DFT results

Formula & Case & Theory & Remark & Result \\
\hline
amorphous Ga-Zn oxide (Ga:Zn = 1:2) & Zn atom (bonded to 4 O at 1.89 to 2.05 Å), defect-free, quenched sample 7 & r2SCAN with semicore states & such values missed their lab check; a learned potential made the glass & ⁶⁷Zn quadrupolar coupling constant C_Q 20.9 MHz \\
amorphous In-Zn-O with In:Zn = 1:1 & Zn atom (neighbours O at 1.88, 1.90 and 1.91 Å; nearest metal Zn at 2.70 Å; 2.88 Å from the defect) at interstitial H (charge +1; as a hydroxyl; nearest metals Zn at 2.5 Å, Zn at 2.5 Å, In at 2.6 Å, Zn at 2.9 Å and Zn at 2.9 Å) & r2SCAN & such values missed their lab check; a learned potential made the glass & ⁶⁷Zn quadrupolar coupling constant C_Q 53.9 MHz; EFG tensor asymmetry 0.09 \\
amorphous mixed oxide of indium, gallium and zinc in the atomic proportions 1:3:6 & Zn atom (bonded to 4 O; 3.18 Å from the defect) at an O vacancy (charge +2; the missing O was bonded to 1 Ga and 3 Zn; nearest metals Zn at 2.0 Å, Zn at 2.0 Å, Ga at 2.2 Å, Zn at 2.8 Å and Ga at 3.0 Å) & LAK on r2SCAN geometries & such values missed their lab check; a learned potential made the glass; includes a lasting rearrangement of the glass & ⁶⁷Zn quadrupolar coupling constant C_Q -19.2 MHz \\
amorphous mixed oxide of indium, gallium and zinc in the atomic proportions 5:1:3 & Zn atom (bonded to 4 O; 3.51 Å from the defect) at an O vacancy with one H 2.5 Å away (charge -1; as H on metal; the missing O was bonded to 2 In, 1 Ga and 1 Zn; the metals nearest to the vacant site are In at 1.8 Å, In at 1.9 Å, In at 2.7 Å, In at 3.3 Å and Ga at 3.6 Å) & r2SCAN & such values missed their lab check; a learned potential made the glass; it may ionize in a larger cell; metals trap two of the electrons, and in HSE06 such forms are almost never as stable as charge +1 & ⁶⁷Zn quadrupolar coupling constant C_Q 11.7 MHz; EFG tensor asymmetry 0.88 \\
amorphous Ga-Zn oxide (Ga:Zn = 1:5) & Zn atom (bonded to 5 O; 3.73 Å from the defect) at an O vacancy (charge 0; the missing O was bonded to 2 Ga and 1 Zn; nearest metals Ga at 1.3 Å, Ga at 1.5 Å, Zn at 2.6 Å, Zn at 3.1 Å and Zn at 3.1 Å) & r2SCAN & such values missed their lab check; a learned potential made the glass & ⁶⁷Zn quadrupolar coupling constant C_Q 28.6 MHz; EFG tensor asymmetry 0.20 \\
amorphous Ga-Zn-O with Ga:Zn = 2:1 & Zn atom (bonded to 4 O; 2.99 Å from the defect) at interstitial H (charge +1; as a hydroxyl; nearest metals Ga at 2.3 Å, Zn at 2.4 Å, Ga at 2.5 Å, Ga at 2.5 Å and Zn at 2.6 Å) & LAK on r2SCAN geometries & such values missed their lab check; a learned potential made the glass & ⁶⁷Zn quadrupolar coupling constant C_Q -29.7 MHz \\
amorphous InGaZnO4 of low density (5.53 g/cm³) & Zn atom (neighbours O at 1.87, 1.94, 2.09 and 2.10 Å; nearest metal Zn at 2.85 Å; 2.52 Å from the defect) at interstitial H (charge +1; as a hydroxyl; nearest metals Ga at 2.3 Å, Zn at 2.4 Å, Zn at 2.5 Å, Zn at 2.5 Å and Ga at 2.9 Å) & HSE06 on r2SCAN geometries & such values missed their lab check; a learned potential made the glass & ⁶⁷Zn quadrupolar coupling constant C_Q -37.5 MHz; EFG tensor asymmetry 0.38 \\
amorphous mixed oxide of indium, gallium and zinc in the atomic proportions 5:1:6 & Zn atom (bonded to 3 O and 1 H; to 4 O without the defect; 1.65 Å from the defect) at an O vacancy holding one H (charge -1; as H on metal; the missing O was bonded to 1 In and 2 Zn; nearest metals Zn at 1.9 Å, Zn at 2.0 Å, In at 2.4 Å, In at 2.7 Å and Zn at 2.8 Å) & r2SCAN & such values missed their lab check; a learned potential made the glass; metals trap two of the electrons, and in HSE06 such forms are almost never as stable as charge +1 & ⁶⁷Zn quadrupolar coupling constant C_Q -11.1 MHz; EFG tensor asymmetry 0.49 \\
amorphous mixed oxide of indium, gallium and zinc in the atomic proportions 4:1:1 & Zn atom (bonded to 4 O; 3.56 Å from the defect) at an O vacancy (charge 0; the missing O was bonded to 2 In, 1 Ga and 1 Zn; nearest metals Zn at 1.7 Å, Ga at 1.7 Å, In at 2.4 Å, In at 2.4 Å and Ga at 3.3 Å) & LAK on r2SCAN geometries & such values missed their lab check; a learned potential made the glass & ⁶⁷Zn quadrupolar coupling constant C_Q -14.4 MHz \\
amorphous In-Zn oxide (In:Zn = 1:3) & Zn atom (bonded to 4 O; 3.04 Å from the defect) at an O vacancy holding one H (charge -1; as H on metal; the missing O was bonded to 2 In and 2 Zn; nearest metals Zn at 2.1 Å, In at 2.2 Å, In at 2.3 Å, Zn at 2.8 Å and Zn at 3.0 Å) & r2SCAN & such values missed their lab check; a learned potential made the glass; it may ionize in a larger cell; metals trap two of the electrons, and in HSE06 such forms are almost never as stable as charge +1 & ⁶⁷Zn quadrupolar coupling constant C_Q 22.3 MHz; EFG tensor asymmetry 0.08 \\
amorphous mixed oxide of indium, gallium and zinc in the atomic proportions 1:2:1 & Zn atom (bonded to 4 O; to 5 O without the defect; 3.66 Å from the defect) at an O vacancy holding one H (charge -1; as H on metal; the missing O was bonded to 1 In and 2 Ga; nearest metals Ga at 1.9 Å, Ga at 1.9 Å, Zn at 3.0 Å, Ga at 3.1 Å and Ga at 3.2 Å) & LAK on r2SCAN geometries & such values missed their lab check; a learned potential made the glass; it may ionize in a larger cell; metals trap two of the electrons, and in HSE06 such forms are almost never as stable as charge +1; includes a lasting rearrangement of the glass & ⁶⁷Zn quadrupolar coupling constant C_Q -19.6 MHz \\
amorphous In-Zn-O with In:Zn = 1:5 & Zn atom (bonded to 4 O; 3.70 Å from the defect) at an O vacancy holding two H (charge 0; as two H on metals; the missing O was bonded to 4 Zn; nearest metals Zn at 1.7 Å, Zn at 2.0 Å, Zn at 2.1 Å, Zn at 2.6 Å and In at 3.1 Å) & HSE06 on r2SCAN geometries & such values missed their lab check; a learned potential made the glass & ⁶⁷Zn quadrupolar coupling constant C_Q 16.5 MHz \\
amorphous mixed oxide of indium, gallium and zinc in the atomic proportions 2:1:3 & Zn atom (bonded to 5 O; 3.70 Å from the defect) at interstitial H (charge +1; as a hydroxyl; nearest metals Ga at 2.4 Å, In at 2.5 Å, Zn at 2.6 Å, Zn at 2.7 Å and In at 3.2 Å) & r2SCAN & such values missed their lab check; a learned potential made the glass; includes a lasting rearrangement of the glass & ⁶⁷Zn quadrupolar coupling constant C_Q 16.7 MHz; EFG tensor asymmetry 0.43 \\
amorphous Ga-Zn oxide (Ga:Zn = 1:1) & Zn atom (bonded to 4 O; 3.07 Å from the defect) at an O vacancy (charge 0; the missing O was bonded to 2 Ga and 1 Zn; nearest metals Ga at 1.4 Å, Zn at 1.8 Å, Ga at 2.0 Å, Zn at 3.1 Å and Zn at 3.2 Å) & HSE06 on r2SCAN geometries & such values missed their lab check; a learned potential made the glass & ⁶⁷Zn quadrupolar coupling constant C_Q 21.5 MHz \\
amorphous In-Zn-O with In:Zn = 1:2 & Zn atom (bonded to 4 O at 1.86 to 2.03 Å), sample 6, generated by quenching, no defect introduced & r2SCAN with semicore states & such values missed their lab check; a learned potential made the glass & ⁶⁷Zn quadrupolar coupling constant C_Q 30.5 MHz \\
amorphous mixed oxide of indium, gallium and zinc in the atomic proportions 4:2:3 & Zn atom (bonded to 4 O; 3.39 Å from the defect) at an O vacancy with one H 2.7 Å away (charge -1; as H on metal; the missing O was bonded to 1 In, 1 Ga and 1 Zn; the metals nearest to the vacant site are Zn at 1.8 Å, In at 1.8 Å, In at 2.8 Å, In at 2.9 Å and Ga at 3.1 Å) & LAK on r2SCAN geometries & such values missed their lab check; a learned potential made the glass; metals trap two of the electrons, and in HSE06 such forms are almost never as stable as charge +1 & ⁶⁷Zn quadrupolar coupling constant C_Q 18.4 MHz \\
amorphous In-Zn-O with In:Zn = 2:1 & Zn atom (bonded to 4 O; 3.65 Å from the defect) at an O vacancy (charge 0; the missing O was bonded to 3 In; nearest metals In at 1.3 Å, In at 1.7 Å, In at 3.4 Å, Zn at 3.5 Å and In at 3.5 Å) & HSE06 on r2SCAN geometries & such values missed their lab check; a learned potential made the glass; the structure isn't a minimum in HSE06; it may ionize in a larger cell; includes a lasting rearrangement of the glass & ⁶⁷Zn quadrupolar coupling constant C_Q 7.5 MHz \\
amorphous mixed oxide of indium, gallium and zinc in the atomic proportions 1:1:4 & Zn atom (bonded to 4 O at 1.87 to 2.11 Å), sample 5, generated by quenching, no defect introduced & LAK on r2SCAN geometries & such values missed their lab check; a learned potential made the glass & ⁶⁷Zn quadrupolar coupling constant C_Q -29.5 MHz \\
amorphous Ga-Zn-O with Ga:Zn = 5:1 & Zn atom (bonded to 4 O at 1.92 to 1.95 Å), sample 8, generated by quenching, no defect introduced & r2SCAN with semicore states & such values missed their lab check; a learned potential made the glass & ⁶⁷Zn quadrupolar coupling constant C_Q 14.6 MHz \\
amorphous mixed oxide of indium, gallium and zinc in the atomic proportions 2:1:1 & Zn atom (bonded to 4 O; 3.05 Å from the defect) at an O vacancy holding one H (charge -1; as H on metal; the missing O was bonded to 1 In, 1 Ga and 1 Zn; nearest metals Zn at 1.5 Å, Ga at 1.8 Å, In at 2.0 Å, Ga at 2.7 Å and Zn at 3.5 Å) & HSE06 on r2SCAN geometries & such values missed their lab check; a learned potential made the glass; the structure isn't a minimum in HSE06; it may ionize in a larger cell; metals trap two of the electrons, and in HSE06 such forms are almost never as stable as charge +1 & ⁶⁷Zn quadrupolar coupling constant C_Q 22.0 MHz \\
amorphous mixed oxide of indium, gallium and zinc in the atomic proportions 1:1:2 & Zn atom (bonded to 4 O; 3.58 Å from the defect) at interstitial H (charge -1; as H on metal; nearest metals Zn at 1.6 Å, Ga at 1.8 Å, Zn at 2.9 Å, Ga at 3.0 Å and Ga at 3.3 Å) & r2SCAN & such values missed their lab check; a learned potential made the glass; usually not the lowest form at this charge; includes a lasting rearrangement of the glass & ⁶⁷Zn quadrupolar coupling constant C_Q 22.0 MHz; EFG tensor asymmetry 0.71 \\
amorphous mixed oxide of indium, gallium and zinc in the atomic proportions 10:1:1 & Zn atom (bonded to 4 O; 2.15 Å from the defect) at an O vacancy holding two H (charge 0; as two H on metals; the missing O was bonded to 2 Ga and 1 Zn; nearest metals Ga at 1.6 Å, Ga at 2.1 Å, Zn at 2.1 Å, Ga at 3.2 Å and In at 3.5 Å) & r2SCAN & such values missed their lab check; a learned potential made the glass; includes a lasting rearrangement of the glass & ⁶⁷Zn quadrupolar coupling constant C_Q 23.2 MHz; EFG tensor asymmetry 0.66 \\
amorphous In-Ga-Zn oxide (In:Ga:Zn = 3:1:1) & Zn atom (bonded to 4 O at 1.92 to 2.02 Å), defect-free, quenched sample 6 & r2SCAN with semicore states & such values missed their lab check; a learned potential made the glass & ⁶⁷Zn quadrupolar coupling constant C_Q -14.3 MHz \\
amorphous In-Ga-Zn oxide (In:Ga:Zn = 1:4:1) & Zn atom (bonded to 4 O; 2.86 Å from the defect) at an O vacancy holding one H (charge +1; as H on metal; the missing O was bonded to 1 In, 2 Ga and 1 Zn; nearest metals Ga at 1.8 Å, In at 2.3 Å, Ga at 2.8 Å, Zn at 2.9 Å and Zn at 3.2 Å) & HSE06 on r2SCAN geometries & such values missed their lab check; a learned potential made the glass & ⁶⁷Zn quadrupolar coupling constant C_Q 24.3 MHz \\
amorphous mixed oxide of indium, gallium and zinc in the atomic proportions 1:3:2 & Zn atom (bonded to 4 O at 1.95 to 2.00 Å), sample 8, generated by quenching, no defect introduced & LAK on r2SCAN geometries & such values missed their lab check; a learned potential made the glass & ⁶⁷Zn quadrupolar coupling constant C_Q -16.9 MHz \\
amorphous mixed oxide of indium, gallium and zinc in the atomic proportions 3:2:1 & Zn atom (bonded to 4 O; 3.64 Å from the defect) at interstitial H (charge +1; as a hydroxyl; nearest metals In at 2.6 Å, In at 2.7 Å, In at 2.7 Å, Ga at 2.8 Å and In at 3.0 Å) & LAK on r2SCAN geometries & such values missed their lab check; a learned potential made the glass & ⁶⁷Zn quadrupolar coupling constant C_Q 23.2 MHz \\